{"formula": "BaBi2O6", "sg": "P-31m", "xc": "r2SCAN's bands fitted to HSE06's (with spin-orbit coupling)", "band-gap energy of the bands employed, from HSE06 with spin-orbit coupling (SOC) [eV]": 2.87}